Simulation summary

Compound & Space group & System & Functional & Remark & Pair binding energy (negative = bound) [eV] \\
\hline
ScCu5Ga6Si & P1 & far pair & PBEsol & doubtful: the reference from which the result counts may be unsound & -0.056 \\
Co3Ni2ZnSi9 & C2 & middle pair & r2SCAN+rVV10 & doubtful: it includes the strain energy of another functional's geometry & 0.161 \\
Cs3Ca3SeI8 & P1 & close pair & r2SCAN & doubtful: the reference from which the result counts may be unsound & -1.312 \\
Hf9Zr13Ta2N24 & P31m & close pair & HSE06 & doubtful: it includes the strain energy of another functional's geometry & 0.066 \\
Fe2Co19Pd9 & P321 & far pair & EAM (force field) & - & 0.004 \\
Zn2Pt16Si9 & Cm & middle pair & HSE06 & doubtful: it includes the strain energy of another functional's geometry & 0.476 \\
WSi5C5N & P1 & close pair & PBEsol & doubtful: the cell, or its vacuum, may be too small for this result & 0.027 \\
Mg7PdC4 & Fd-3m & far pair & HSE06 & doubtful: it includes the strain energy of another functional's geometry & -0.973 \\
CdPd8Te6 & Pm & middle pair & HSE12s & doubtful: it includes the strain energy of another functional's geometry & 0.006 \\
W3AgRh8 & P1 & far pair & HSE06 & doubtful: it includes the strain energy of another functional's geometry & 0.002 \\
Cd9SnSe8 & Cm & middle pair & CHGNet 0.3.0 (machine-learned potential) & - & 0.021 \\
NaSc7C6 & P1 & middle pair & LDA & doubtful: it includes the strain energy of another functional's geometry & 0.275 \\
Nb7B6S & C2 & middle pair & r2SCAN & doubtful & 0.335 \\
CdCu5As2S6Se2 & P1 & close pair & PBEsol & doubtful: the reference from which the result counts may be unsound & 0.037 \\
Ta4Co7IrAl4 & Amm2 & middle pair & PET-OMat-S (machine-learned potential) & - & -0.074 \\
Hg5BiTe6 & P1 & far pair & PBEsol & doubtful & -0.553 \\
Mg2Al4Ti2SO11 & P1 & middle pair & SevenNet-l3i5 (machine-learned potential) & doubtful: the cells may differ in a second way, such as a distortion that only some of them made, so their differences needn't come from the stated change & -0.094 \\
Zr5TaCoGa2 & Ama2 & far pair & HSE06 & doubtful: it includes the strain energy of another functional's geometry & -0.004 \\
Ta2Mo2SSe6I & Cm & middle pair & rVV10 & - & 0.090 \\
Ta6S11Br & P3 & far pair & r2SCAN+D3(BJ)-ATM & doubtful: the cells may differ in a second way, such as a distortion that only some of them made, so their differences needn't come from the stated change & -0.294 \\
Sr2Cu7AgAs4 & C2/m & close pair & SOGGA11 & doubtful: it includes the strain energy of another functional's geometry & 0.014 \\
Nb9Ni2Pt16 & C2/m & far pair & SevenNet-0 (machine-learned potential) & - & -0.022 \\
W4SiSe7 & Cm & far pair & rVV10 & doubtful & -0.080 \\
Sc7MoN8 & Fmmm & close pair & MACE-MPA-0 (machine-learned potential) & - & 0.423 \\